Relaxed structures from a DFT study of Be on Ga's site next to Be on Ga's site in GaN (P63mc)

They can include metastable forms and reference structures, such as a clean host or a free molecule. Learned potentials proposed many of the starting structures, and made any amorphous part.

A periodic cell (Be2Ga148N150, charge -1, net moment 1 μB), relaxed in HSE06:
300
Lattice="15.9242 0 0 -7.9621 13.7908 0 0 0 15.534" pbc="T T T"
Ga -1.624 4.614 0.006
Be -3.239 7.386 0.029
Ga -0.03 7.374 0.006
N 0 1.841 1.949
N 12.737 1.839 1.949
N -3.192 7.359 1.858
N 3.183 7.354 1.949
N 9.552 7.357 1.949
N -4.78 10.114 1.949
N 1.592 10.115 1.949
N 3.184 1.84 1.953
N 6.368 1.84 1.953
N 9.553 1.841 1.952
N -1.594 4.59 1.965
N 1.591 4.598 1.951
N 4.776 4.597 1.953
N 7.961 4.598 1.952
N 11.147 4.597 1.95
N 0.005 7.36 1.965
N 6.369 7.355 1.951
N -1.592 10.113 1.95
N 4.776 10.113 1.953
N 7.959 10.115 1.953
N -6.37 12.872 1.951
N -3.186 12.872 1.952
N -0.002 12.872 1.952
N 3.183 12.872 1.951
N 6.369 12.873 1.953
Ga -1.628 6.456 2.544
Ga 11.174 6.453 2.544
Ga -3.187 9.162 2.544
Ga 1.59 0.919 2.584
Ga 4.776 0.917 2.586
Ga 7.962 0.919 2.585
Ga 11.146 0.921 2.585
Ga 14.33 0.923 2.584
Ga -0.003 3.681 2.587
Ga 3.183 3.679 2.586
Ga 6.371 3.679 2.586
Ga 9.56 3.685 2.581
Ga 12.733 3.679 2.585
Ga 1.588 6.437 2.587
Ga 4.777 6.438 2.584
Ga 7.97 6.439 2.581
Ga -0.005 9.198 2.585
Ga 3.181 9.193 2.584
Ga 6.37 9.193 2.586
Ga 9.558 9.192 2.578
Ga -4.777 11.944 2.581
Ga -1.596 11.944 2.581
Ga 1.59 11.952 2.585
Ga 4.776 11.953 2.586
Ga 7.963 11.952 2.586
N 1.591 0.919 4.541
N 4.777 0.919 4.542
N 7.962 0.919 4.542
N 11.146 0.919 4.541
N 14.331 0.92 4.541
N 0.002 3.677 4.542
N 3.185 3.678 4.542
N 6.369 3.678 4.542
N 9.554 3.678 4.539
N 12.737 3.675 4.54
N -1.597 6.438 4.52
N 1.594 6.435 4.542
N 4.777 6.437 4.541
N 7.961 6.436 4.539
N 11.149 6.438 4.521
N -3.186 9.191 4.521
N 0.001 9.197 4.54
N 3.184 9.194 4.541
N 6.369 9.194 4.542
N 9.553 9.195 4.537
N -4.778 11.952 4.539
N -1.593 11.953 4.539
N 1.592 11.952 4.541
N 4.776 11.953 4.542
N 7.962 11.953 4.542
Ga -0.001 1.84 5.177
Ga 3.184 1.838 5.176
Ga 6.37 1.839 5.177
Ga 9.554 1.841 5.176
Ga 12.739 1.841 5.177
Ga -1.595 4.603 5.161
Ga 1.591 4.598 5.177
Ga 4.777 4.598 5.176
Ga 7.964 4.599 5.175
Ga 11.147 4.605 5.166
Ga -3.187 7.356 5.159
Ga -0.007 7.354 5.161
Ga 3.184 7.355 5.177
Ga 6.372 7.354 5.176
Ga 9.561 7.354 5.165
Ga -4.773 10.109 5.165
Ga -1.599 10.109 5.166
Ga 1.59 10.113 5.177
Ga 4.777 10.113 5.176
Ga 7.965 10.112 5.176
Ga -6.368 12.87 5.176
Ga -3.186 12.869 5.175
Ga -0.002 12.87 5.176
Ga 3.183 12.872 5.177
Ga 6.37 12.872 5.176
N 0 1.839 7.132
N 3.184 1.838 7.132
N 6.37 1.839 7.132
N 9.555 1.84 7.132
N 12.739 1.84 7.132
N -1.593 4.596 7.117
N 1.592 4.597 7.132
N 4.777 4.598 7.132
N 7.963 4.598 7.131
N 11.148 4.599 7.124
N -3.186 7.356 7.115
N 0.001 7.356 7.117
N 3.185 7.355 7.132
N 6.371 7.354 7.132
N 9.556 7.355 7.124
N -4.776 10.112 7.124
N -1.594 10.112 7.124
N 1.591 10.113 7.132
N 4.777 10.113 7.132
N 7.963 10.112 7.132
N -6.369 12.871 7.132
N -3.185 12.87 7.131
N -0.001 12.871 7.132
N 3.184 12.872 7.133
N 6.37 12.872 7.132
Ga -1.594 6.437 7.749
Ga 1.591 0.919 7.77
Ga 4.777 0.917 7.768
Ga 7.963 0.919 7.768
Ga 11.147 0.921 7.769
Ga 14.331 0.921 7.769
Ga -0.004 3.68 7.765
Ga 3.184 3.678 7.767
Ga 6.371 3.679 7.768
Ga 9.558 3.681 7.767
Ga 12.74 3.683 7.764
Ga 1.588 6.438 7.765
Ga 4.777 6.437 7.77
Ga 7.968 6.438 7.769
Ga 11.15 6.438 7.762
Ga -3.185 9.19 7.762
Ga -0.004 9.19 7.764
Ga 3.184 9.193 7.769
Ga 6.371 9.193 7.768
Ga 9.559 9.191 7.767
Ga -4.777 11.946 7.769
Ga -1.593 11.947 7.767
Ga 1.591 11.951 7.769
Ga 4.777 11.952 7.768
Ga 7.963 11.951 7.768
N 1.591 0.919 9.724
N 4.777 0.918 9.722
N 7.963 0.919 9.722
N 11.149 0.921 9.723
N 14.332 0.921 9.722
N -0.004 3.681 9.719
N 3.185 3.678 9.72
N 6.371 3.678 9.722
N 9.559 3.681 9.721
N 12.741 3.684 9.719
N -1.591 6.435 9.689
N 1.588 6.437 9.719
N 4.777 6.437 9.724
N 7.969 6.439 9.724
N 11.153 6.438 9.712
N -3.184 9.188 9.712
N -0.004 9.189 9.72
N 3.183 9.193 9.722
N 6.371 9.194 9.722
N 9.559 9.191 9.722
N -4.776 11.945 9.724
N -1.593 11.946 9.721
N 1.592 11.95 9.723
N 4.777 11.952 9.722
N 7.963 11.951 9.722
Ga -0.002 1.845 10.362
Ga 3.185 1.839 10.359
Ga 6.37 1.839 10.359
Ga 9.556 1.843 10.36
Ga 12.741 1.848 10.36
Ga -1.593 4.611 10.362
Ga 1.59 4.598 10.357
Ga 4.777 4.597 10.359
Ga 7.966 4.599 10.36
Ga 11.151 4.608 10.367
Ga -0.012 7.349 10.362
Ga -3.177 7.35 10.363
Ga 3.178 7.353 10.362
Ga 6.374 7.354 10.361
Ga 9.57 7.352 10.372
Ga -4.767 10.101 10.372
Ga -1.6 10.105 10.367
Ga 1.586 10.107 10.36
Ga 4.777 10.112 10.358
Ga 7.968 10.11 10.358
Ga -6.367 12.868 10.361
Ga -3.184 12.867 10.36
Ga -0.003 12.868 10.36
Ga 3.184 12.872 10.359
Ga 6.371 12.873 10.358
N 3.184 1.84 12.311
N 6.369 1.839 12.311
N 9.555 1.845 12.312
N -0.008 1.868 12.315
N 12.748 1.868 12.311
N 1.591 4.598 12.306
N 4.776 4.597 12.311
N 7.966 4.598 12.311
N 11.152 4.611 12.315
N -1.592 4.731 12.322
N -3.06 7.283 12.304
N -0.116 7.287 12.322
N 3.156 7.347 12.315
N 9.598 7.344 12.322
N 6.374 7.351 12.314
N -4.746 10.081 12.322
N -1.602 10.102 12.315
N 1.571 10.091 12.311
N 4.773 10.11 12.311
N 7.968 10.11 12.31
N -6.364 12.869 12.314
N -3.184 12.867 12.311
N -0.005 12.868 12.312
N 3.182 12.873 12.312
N 6.37 12.877 12.311
Be -1.599 6.439 12.509
Ga 1.585 0.928 12.945
Ga 4.776 0.915 12.946
Ga 7.964 0.918 12.947
Ga 11.154 0.933 12.943
Ga 14.331 0.933 12.945
Ga -0.035 3.737 12.937
Ga 3.177 3.682 12.946
Ga 6.373 3.681 12.946
Ga 12.769 3.738 12.937
Ga 1.524 6.436 12.937
Ga 4.766 6.438 12.945
Ga 7.989 6.44 12.949
Ga -0.037 9.139 12.937
Ga 3.173 9.188 12.945
Ga 6.373 9.192 12.946
Ga -4.767 11.926 12.949
Ga 1.584 11.939 12.943
Ga 4.776 11.953 12.946
Ga 7.965 11.95 12.946
Ga 9.57 3.691 12.951
Ga 11.246 6.451 12.996
Ga -3.148 9.101 12.996
Ga 9.571 9.184 12.95
Ga -1.597 11.932 12.951
N 1.588 0.922 14.898
N 4.776 0.916 14.9
N 7.964 0.919 14.901
N 11.147 0.922 14.896
N 14.329 0.923 14.898
N -0.022 3.7 14.895
N 3.177 3.682 14.9
N 6.371 3.68 14.9
N 9.571 3.695 14.903
N 12.739 3.68 14.889
N 1.562 6.444 14.895
N 4.773 6.439 14.898
N 7.979 6.442 14.9
N 11.243 6.5 14.939
N -3.193 9.079 14.939
N -0.003 9.193 14.889
N 3.181 9.195 14.898
N 6.368 9.195 14.898
N 9.55 9.197 14.898
N -4.774 11.934 14.9
N -1.599 11.929 14.903
N 1.59 11.951 14.896
N 4.776 11.953 14.899
N 7.96 11.953 14.898
N -1.733 6.517 15.203
Ga 3.182 1.84 15.532
Ga 6.37 1.839 15.532
Ga -0.006 1.853 15.526
Ga 9.559 1.853 15.531
Ga 12.736 1.85 15.526
Ga 1.578 4.606 15.53
Ga 4.775 4.599 15.532
Ga 7.972 4.604 15.531
Ga 11.175 4.659 15.525
Ga 3.169 7.354 15.526
Ga 6.38 7.354 15.529
Ga 9.612 7.352 15.522
Ga -4.746 10.065 15.522
Ga -1.633 10.058 15.525
Ga 1.58 10.111 15.526
Ga 4.775 10.111 15.532
Ga 7.968 10.11 15.532
Ga -6.364 12.863 15.529
Ga -3.186 12.859 15.531
Ga -0.01 12.861 15.531
Ga 3.181 12.874 15.53
Ga 6.37 12.875 15.532

A periodic cell (Be2Ga148N150, charge -2), relaxed in HSE06:
300
Lattice="15.9242 0 0 -7.9621 13.7908 0 0 0 15.534" pbc="T T T"
Ga 1.593 10.113 -0.001
N 0.005 1.836 1.83
N 3.178 1.838 1.924
N 12.74 1.84 1.949
N -1.594 4.595 1.949
N 1.592 4.598 1.947
N -6.372 12.877 1.924
N -3.184 12.871 1.948
N 6.368 12.87 1.947
N 6.368 1.838 1.95
N 9.555 1.837 1.953
N 4.778 4.597 1.951
N 7.962 4.596 1.955
N 11.145 4.597 1.954
N -3.184 7.355 1.953
N -0.001 7.356 1.954
N 3.183 7.355 1.954
N 6.369 7.355 1.954
N 9.554 7.355 1.955
N -4.778 10.115 1.95
N -1.593 10.114 1.954
N 1.591 10.113 1.955
N 4.776 10.114 1.954
N 7.962 10.112 1.951
N -0.001 12.871 1.954
N 3.184 12.871 1.954
Ga 1.558 0.939 2.522
Ga 14.375 0.941 2.526
Ga 0.002 3.629 2.526
Ga 4.757 0.925 2.564
Ga 7.958 0.922 2.583
Ga 11.158 0.923 2.58
Ga 3.177 3.665 2.564
Ga 6.365 3.675 2.583
Ga 9.556 3.676 2.586
Ga 12.746 3.673 2.577
Ga -1.59 6.423 2.58
Ga 1.589 6.423 2.58
Ga 4.774 6.432 2.585
Ga 7.961 6.436 2.586
Ga 11.149 6.434 2.586
Ga -3.189 9.195 2.583
Ga -0.002 9.191 2.586
Ga 3.186 9.193 2.585
Ga 6.371 9.197 2.585
Ga 9.554 9.198 2.583
Ga -4.793 11.966 2.564
Ga -1.599 11.955 2.584
Ga 1.594 11.954 2.586
Ga 4.786 11.96 2.58
Ga 7.968 11.964 2.564
N 1.589 0.921 4.51
N 4.775 0.919 4.529
N 7.961 0.92 4.542
N 11.147 0.919 4.54
N 14.336 0.921 4.513
N 0 3.672 4.513
N 3.185 3.677 4.528
N 6.369 3.677 4.542
N 9.554 3.677 4.543
N 12.738 3.678 4.538
N -1.593 6.435 4.54
N 1.592 6.435 4.54
N 4.777 6.435 4.542
N 7.962 6.435 4.543
N 11.146 6.435 4.543
N -3.186 9.194 4.542
N -0.001 9.194 4.543
N 3.185 9.193 4.543
N 6.37 9.194 4.543
N 9.554 9.194 4.542
N -4.779 11.953 4.529
N -1.594 11.952 4.542
N 1.592 11.952 4.543
N 4.777 11.952 4.54
N 7.962 11.951 4.528
Ga 0.002 1.837 5.154
Ga 3.175 1.835 5.156
Ga 6.362 1.836 5.174
Ga 9.556 1.837 5.176
Ga 12.751 1.835 5.163
Ga -1.583 4.588 5.163
Ga 1.586 4.586 5.161
Ga 4.77 4.592 5.174
Ga 7.96 4.595 5.177
Ga 11.151 4.594 5.176
Ga -3.183 7.354 5.176
Ga 0 7.351 5.175
Ga 3.182 7.352 5.176
Ga 6.368 7.355 5.178
Ga 9.555 7.357 5.177
Ga -4.779 10.12 5.174
Ga -1.595 10.114 5.177
Ga 1.592 10.113 5.177
Ga 4.778 10.116 5.176
Ga 7.962 10.121 5.174
Ga -6.372 12.881 5.156
Ga -3.192 12.875 5.171
Ga -0.002 12.872 5.177
Ga 3.188 12.873 5.175
Ga 6.375 12.881 5.161
N 0.001 1.838 7.111
N 3.184 1.838 7.112
N 6.366 1.836 7.131
N 9.555 1.837 7.133
N 12.743 1.837 7.123
N -1.589 4.594 7.123
N 1.592 4.592 7.122
N 4.773 4.594 7.131
N 7.961 4.596 7.133
N 11.149 4.595 7.132
N -3.184 7.355 7.133
N 0 7.353 7.131
N 3.184 7.354 7.132
N 6.369 7.355 7.133
N 9.555 7.356 7.133
N -4.778 10.117 7.131
N -1.593 10.113 7.132
N 1.592 10.113 7.133
N 4.777 10.114 7.132
N 7.962 10.117 7.131
N -6.37 12.872 7.112
N -3.189 12.873 7.129
N -0.001 12.871 7.132
N 3.186 12.872 7.131
N 6.373 12.873 7.122
Ga 1.591 0.919 7.76
Ga 4.764 0.923 7.775
Ga 7.959 0.921 7.77
Ga 11.154 0.922 7.769
Ga 14.342 0.922 7.77
Ga 0.002 3.666 7.77
Ga 3.178 3.666 7.774
Ga 6.365 3.675 7.769
Ga 9.556 3.676 7.769
Ga 12.746 3.673 7.768
Ga -1.591 6.427 7.769
Ga 1.591 6.426 7.767
Ga 4.775 6.431 7.77
Ga 7.962 6.435 7.769
Ga 11.148 6.434 7.769
Ga -3.188 9.195 7.77
Ga -0.001 9.191 7.769
Ga 3.186 9.193 7.769
Ga 6.372 9.197 7.77
Ga 9.554 9.198 7.769
Ga -4.787 11.961 7.775
Ga -1.598 11.955 7.768
Ga 1.593 11.953 7.769
Ga 4.785 11.957 7.767
Ga 7.968 11.962 7.774
N 1.593 0.918 9.69
N 4.764 0.924 9.726
N 7.96 0.921 9.724
N 11.154 0.922 9.723
N 14.344 0.922 9.717
N 0.003 3.665 9.717
N 3.179 3.665 9.725
N 6.368 3.676 9.721
N 9.555 3.677 9.722
N 12.744 3.674 9.721
N -1.592 6.428 9.723
N 1.592 6.43 9.72
N 4.776 6.432 9.723
N 7.962 6.435 9.722
N 11.147 6.434 9.722
N -3.188 9.194 9.724
N -0.001 9.192 9.722
N 3.186 9.193 9.723
N 6.372 9.196 9.723
N 9.554 9.195 9.721
N -4.788 11.961 9.726
N -1.595 11.953 9.72
N 1.593 11.953 9.722
N 4.781 11.955 9.72
N 7.97 11.962 9.725
Ga 0.029 1.822 10.409
Ga 3.149 1.821 10.419
Ga 6.355 1.835 10.366
Ga 9.558 1.836 10.362
Ga 12.761 1.833 10.373
Ga -1.577 4.58 10.373
Ga 1.586 4.583 10.371
Ga 4.765 4.586 10.363
Ga 7.959 4.594 10.36
Ga 11.154 4.592 10.36
Ga 0 7.349 10.361
Ga 3.182 7.35 10.361
Ga -3.181 7.353 10.362
Ga 6.368 7.356 10.361
Ga 9.555 7.358 10.36
Ga -4.782 10.127 10.365
Ga -1.595 10.115 10.36
Ga 1.592 10.113 10.36
Ga 4.78 10.118 10.361
Ga 7.965 10.128 10.363
Ga -6.372 12.91 10.419
Ga -3.194 12.876 10.364
Ga -0.003 12.872 10.36
Ga 3.19 12.873 10.361
Ga 6.378 12.883 10.371
N 0.101 1.78 12.325
N 6.35 1.832 12.315
N 9.558 1.834 12.315
N 12.772 1.829 12.321
N -1.568 4.573 12.321
N 1.584 4.59 12.315
N 4.763 4.584 12.312
N 7.96 4.594 12.312
N 11.152 4.593 12.311
N -3.179 7.353 12.315
N 0.001 7.352 12.311
N 3.181 7.353 12.313
N 6.367 7.356 12.313
N 9.555 7.358 12.312
N -4.782 10.133 12.315
N -1.593 10.114 12.312
N 1.592 10.113 12.312
N 4.777 10.117 12.313
N 7.966 10.131 12.312
N -3.186 12.872 12.309
N -0.001 12.87 12.312
N 3.187 12.871 12.311
N 6.371 12.881 12.315
N 3.086 1.786 12.352
N -6.374 12.982 12.352
Ga 4.705 0.927 12.946
Ga 7.95 0.922 12.947
Ga 3.154 3.622 12.944
Ga 6.357 3.671 12.945
Ga 9.558 3.675 12.947
Ga 12.757 3.667 12.949
Ga 4.77 6.423 12.946
Ga 7.961 6.436 12.946
Ga 11.15 6.433 12.947
Ga -3.193 9.202 12.947
Ga -0.003 9.189 12.948
Ga 3.187 9.192 12.948
Ga 6.377 9.206 12.946
Ga 9.554 9.208 12.945
Ga -4.82 12.01 12.946
Ga -1.605 11.959 12.947
Ga 1.595 11.956 12.948
Ga 7.995 12.006 12.944
Be 1.552 0.942 12.999
Ga 11.173 0.923 12.951
Ga 14.429 0.937 12.996
Ga 0.033 3.584 12.996
Ga -1.583 6.41 12.951
Ga 1.589 6.414 12.952
Ga 4.794 11.966 12.952
N 1.481 0.983 14.812
N 4.754 0.925 14.9
N 7.959 0.923 14.901
N 11.165 0.925 14.903
N 14.426 0.972 14.935
N 0.001 3.568 14.935
N 3.184 3.68 14.894
N 6.368 3.678 14.898
N 9.555 3.678 14.9
N 12.738 3.678 14.897
N -1.589 6.416 14.903
N 1.587 6.418 14.903
N 4.777 6.434 14.899
N 7.962 6.435 14.9
N 11.146 6.434 14.9
N -3.19 9.194 14.901
N -0.002 9.191 14.901
N 3.186 9.192 14.902
N 6.371 9.194 14.899
N 9.553 9.194 14.898
N -4.795 11.969 14.9
N -1.596 11.954 14.901
N 1.594 11.954 14.901
N 4.789 11.965 14.903
N 7.959 11.951 14.894
Be 0.032 1.82 15.481
Ga 3.074 1.814 15.469
Ga 6.344 1.835 15.525
Ga 9.566 1.836 15.53
Ga 12.809 1.831 15.52
Ga -1.552 4.54 15.52
Ga 1.558 4.54 15.519
Ga 4.761 4.585 15.527
Ga 7.959 4.593 15.532
Ga 11.158 4.59 15.532
Ga -3.177 7.346 15.53
Ga -0.001 7.341 15.531
Ga 3.177 7.343 15.531
Ga 6.366 7.357 15.531
Ga 9.556 7.359 15.532
Ga -4.787 10.137 15.525
Ga -1.597 10.114 15.532
Ga 4.784 10.126 15.531
Ga 7.964 10.133 15.527
Ga -3.204 12.882 15.523
Ga -0.004 12.874 15.532
Ga 3.196 12.878 15.531
Ga 6.401 12.929 15.519
Ga -6.404 12.979 15.468

A periodic cell (Be2Ga148N150, charge -1, net moment 1 μB), relaxed in DD-r2SCAN (18.4% exact exchange):
300
Lattice="15.8551 0 0 -7.9275 13.7309 0 0 0 15.4707" pbc="T T T"
Ga -1.617 4.59 0.004
Ga -0.027 7.343 0.004
Be -3.227 7.355 0.026
N -0.001 1.833 1.94
N 3.17 1.832 1.943
N 6.34 1.832 1.944
N 9.511 1.833 1.943
N 12.682 1.83 1.94
N 1.584 4.578 1.942
N 4.755 4.577 1.943
N 7.925 4.578 1.943
N 11.098 4.577 1.941
N -3.179 7.327 1.852
N 3.168 7.322 1.94
N 6.341 7.323 1.942
N 9.51 7.325 1.94
N -4.76 10.071 1.94
N -1.586 10.069 1.941
N 1.584 10.071 1.94
N 4.754 10.07 1.944
N 7.924 10.071 1.944
N -6.343 12.816 1.942
N -3.173 12.816 1.943
N -0.003 12.816 1.943
N 3.169 12.816 1.942
N 6.34 12.817 1.944
N -1.588 4.571 1.953
N 0.004 7.328 1.953
Ga -1.621 6.428 2.533
Ga 11.124 6.425 2.533
Ga -3.174 9.122 2.533
Ga 1.583 0.915 2.573
Ga 4.755 0.913 2.575
Ga 7.927 0.915 2.574
Ga 11.097 0.917 2.574
Ga 14.268 0.919 2.573
Ga -0.004 3.665 2.575
Ga 3.168 3.663 2.574
Ga 6.343 3.663 2.575
Ga 9.517 3.669 2.57
Ga 12.677 3.664 2.573
Ga 1.58 6.409 2.575
Ga 4.755 6.41 2.573
Ga 7.934 6.411 2.57
Ga -0.006 9.158 2.573
Ga 3.167 9.153 2.573
Ga 6.342 9.154 2.575
Ga 9.516 9.152 2.567
Ga -4.757 11.892 2.57
Ga -1.59 11.892 2.57
Ga 1.583 11.9 2.574
Ga 4.755 11.901 2.575
Ga 7.927 11.9 2.575
N 1.584 0.915 4.521
N 4.755 0.916 4.522
N 7.927 0.916 4.522
N 11.097 0.915 4.522
N 14.268 0.916 4.521
N 0.001 3.661 4.521
N 3.17 3.662 4.522
N 6.341 3.662 4.522
N 9.511 3.662 4.519
N 12.681 3.659 4.52
N -1.59 6.41 4.501
N 1.586 6.407 4.521
N 4.756 6.409 4.521
N 7.926 6.408 4.519
N 11.099 6.41 4.501
N -3.172 9.152 4.501
N 0 9.157 4.52
N 3.169 9.154 4.521
N 6.341 9.154 4.522
N 9.511 9.155 4.517
N -4.758 11.901 4.519
N -1.587 11.901 4.519
N 1.585 11.901 4.522
N 4.755 11.901 4.522
N 7.926 11.901 4.522
Ga -1.589 4.583 5.139
Ga 11.098 4.585 5.144
Ga -3.174 7.324 5.137
Ga -0.007 7.322 5.139
Ga 9.518 7.322 5.143
Ga -4.753 10.065 5.143
Ga -1.593 10.065 5.144
Ga -0.001 1.832 5.155
Ga 3.169 1.83 5.155
Ga 6.341 1.831 5.155
Ga 9.512 1.834 5.154
Ga 12.683 1.833 5.155
Ga 1.584 4.578 5.155
Ga 4.756 4.578 5.155
Ga 7.928 4.579 5.153
Ga 3.169 7.323 5.155
Ga 6.343 7.323 5.155
Ga 1.582 10.069 5.155
Ga 4.755 10.069 5.155
Ga 7.929 10.068 5.154
Ga -6.341 12.814 5.155
Ga -3.173 12.813 5.153
Ga -0.003 12.814 5.154
Ga 3.169 12.816 5.156
Ga 6.341 12.816 5.155
N -0.001 1.831 7.101
N 3.17 1.83 7.101
N 6.341 1.831 7.101
N 9.512 1.832 7.101
N 12.683 1.832 7.102
N -1.586 4.576 7.087
N 1.584 4.577 7.101
N 4.756 4.578 7.101
N 7.928 4.578 7.101
N 11.099 4.579 7.093
N -3.173 7.324 7.085
N 0 7.324 7.087
N 3.17 7.323 7.101
N 6.342 7.322 7.102
N 9.514 7.323 7.093
N -4.756 10.068 7.093
N -1.587 10.068 7.093
N 1.584 10.069 7.102
N 4.756 10.069 7.101
N 7.928 10.069 7.101
N -6.342 12.815 7.102
N -3.172 12.814 7.101
N -0.001 12.815 7.101
N 3.17 12.816 7.102
N 6.341 12.816 7.101
Ga 1.584 0.915 7.737
Ga 4.756 0.914 7.735
Ga 7.927 0.915 7.736
Ga 11.098 0.917 7.737
Ga 14.269 0.917 7.736
Ga -0.005 3.665 7.733
Ga 3.17 3.662 7.735
Ga 6.343 3.663 7.735
Ga 9.516 3.665 7.734
Ga 12.684 3.667 7.732
Ga -1.588 6.409 7.717
Ga 1.58 6.41 7.733
Ga 4.756 6.409 7.737
Ga 7.932 6.41 7.736
Ga 11.101 6.41 7.729
Ga -3.172 9.15 7.729
Ga -0.005 9.151 7.732
Ga 3.169 9.154 7.736
Ga 6.343 9.154 7.736
Ga 9.517 9.151 7.735
Ga -4.757 11.894 7.736
Ga -1.587 11.895 7.734
Ga 1.584 11.899 7.737
Ga 4.756 11.9 7.736
Ga 7.928 11.899 7.736
N -1.585 6.407 9.649
N 1.583 0.915 9.683
N 4.756 0.914 9.681
N 7.928 0.915 9.681
N 11.1 0.917 9.682
N 14.269 0.917 9.681
N -0.004 3.665 9.678
N 3.17 3.662 9.679
N 6.343 3.662 9.681
N 9.517 3.665 9.68
N 12.685 3.667 9.678
N 1.58 6.409 9.678
N 4.755 6.409 9.683
N 7.934 6.411 9.683
N 11.104 6.41 9.671
N -3.17 9.148 9.671
N -0.005 9.149 9.678
N 3.169 9.153 9.681
N 6.342 9.154 9.681
N 9.517 9.151 9.681
N -4.756 11.893 9.683
N -1.587 11.895 9.68
N 1.584 11.898 9.682
N 4.756 11.9 9.681
N 7.927 11.9 9.681
Ga -0.002 1.837 10.319
Ga 3.17 1.831 10.316
Ga 6.342 1.831 10.316
Ga 9.513 1.835 10.317
Ga 12.685 1.84 10.317
Ga -1.587 4.59 10.319
Ga 1.583 4.578 10.314
Ga 4.756 4.577 10.316
Ga 7.931 4.579 10.317
Ga 11.101 4.587 10.324
Ga -3.164 7.319 10.32
Ga -0.012 7.318 10.319
Ga 3.164 7.322 10.319
Ga 6.346 7.322 10.318
Ga 9.528 7.32 10.329
Ga -4.747 10.058 10.329
Ga -1.594 10.061 10.324
Ga 1.578 10.064 10.317
Ga 4.755 10.068 10.315
Ga 7.933 10.066 10.315
Ga -6.34 12.812 10.318
Ga -3.171 12.811 10.317
Ga -0.004 12.812 10.317
Ga 3.169 12.816 10.316
Ga 6.342 12.817 10.315
N 3.17 1.832 12.259
N 6.341 1.831 12.26
N 9.513 1.837 12.261
N -0.008 1.859 12.263
N 12.691 1.859 12.26
N 1.584 4.578 12.254
N 4.755 4.577 12.26
N 7.931 4.578 12.259
N 11.103 4.591 12.263
N -1.585 4.706 12.271
N -3.052 7.254 12.253
N -0.112 7.258 12.271
N 3.143 7.315 12.263
N 6.346 7.319 12.262
N 9.555 7.313 12.27
N -4.727 10.038 12.27
N 1.564 10.048 12.26
N -1.596 10.058 12.263
N 4.752 10.066 12.26
N 7.933 10.066 12.259
N -6.337 12.814 12.262
N -3.171 12.811 12.259
N -0.005 12.812 12.261
N 3.167 12.817 12.261
N 6.342 12.821 12.26
Be -1.593 6.412 12.463
Ga 1.578 0.924 12.891
Ga 4.755 0.911 12.893
Ga 7.929 0.914 12.894
Ga 11.105 0.929 12.89
Ga 14.268 0.928 12.891
Ga -0.034 3.719 12.884
Ga 3.163 3.666 12.892
Ga 6.345 3.665 12.893
Ga 9.527 3.675 12.898
Ga 12.712 3.72 12.883
Ga 1.518 6.408 12.884
Ga 4.745 6.41 12.891
Ga 7.954 6.412 12.896
Ga 11.194 6.422 12.941
Ga -3.136 9.063 12.941
Ga -0.037 9.1 12.883
Ga 3.159 9.148 12.891
Ga 9.528 9.145 12.896
Ga 6.344 9.153 12.893
Ga -4.747 11.875 12.896
Ga -1.59 11.881 12.898
Ga 1.577 11.887 12.89
Ga 4.755 11.901 12.892
Ga 7.93 11.898 12.893
N 1.58 0.917 14.836
N 4.755 0.912 14.838
N 7.928 0.915 14.839
N 11.097 0.917 14.834
N 14.266 0.918 14.836
N -0.021 3.682 14.833
N 3.163 3.666 14.838
N 6.343 3.664 14.838
N 9.528 3.678 14.841
N 12.682 3.663 14.828
N 1.557 6.415 14.833
N 4.752 6.411 14.836
N 7.943 6.414 14.838
N -0.003 9.154 14.828
N 3.167 9.155 14.836
N 6.34 9.156 14.836
N 9.507 9.157 14.836
N -4.754 11.883 14.838
N -1.593 11.878 14.841
N 1.583 11.9 14.834
N 4.754 11.901 14.837
N 7.925 11.901 14.836
N 11.189 6.469 14.876
N -3.179 9.044 14.876
N -1.72 6.485 15.131
Ga -0.007 1.844 15.462
Ga 3.168 1.831 15.468
Ga 6.342 1.831 15.468
Ga 9.517 1.844 15.467
Ga 12.679 1.842 15.463
Ga 1.571 4.585 15.466
Ga 4.754 4.579 15.468
Ga 7.937 4.584 15.467
Ga 11.125 4.638 15.461
Ga 3.156 7.322 15.462
Ga 6.351 7.322 15.465
Ga 9.568 7.32 15.458
Ga -4.727 10.023 15.458
Ga -1.626 10.016 15.461
Ga 1.574 10.067 15.463
Ga 4.753 10.068 15.468
Ga 7.933 10.066 15.468
Ga -6.337 12.807 15.465
Ga -3.173 12.803 15.467
Ga -0.01 12.805 15.467
Ga 3.166 12.818 15.466
Ga 6.342 12.818 15.468
